formula	symmetry	method	formation energy per atom [eV atom⁻¹]
HfTi3WC5	R3m	r2SCAN meta-GGA	-0.85